DFT (r2SCAN) predicts that TiO₂ (space group I4/mmm) has a weighted surface energy of the Wulff shape of 0.63 J/m², a percentage area of the main crystallographic form in the equilibrium habit of 75 %, an equilibrium morphology flatness of 1, an elongation of the Wulff shape of 1.82, a Wadell sphericity of the Wulff polyhedron of 0.82 and a formation energy of a 5 nm nanoparticle of -3.214 eV atom⁻¹. In the lab, TiO2 (rutile, P42/mnm) shows a mean surface energy of 2.2 J/m² (surface enthalpy).
DFT (r2SCAN) gives SnZrNa₂S₄ (space group P2/c) an electronic part of the relative permittivity at the r²SCAN level of 8.05.